TiCp2 adsorbed on Si-terminated C54-TiSi2(111) was studied in rev-vdW-DF2, where its d_min(Ti–Si), adsorbate Ti to surface Si equals 2.64 Å, its r_max(Ti–C), adsorbate-internal bonds equals 2.37 Å and its largest C-C bond length inside the adsorbate equals 1.43 Å.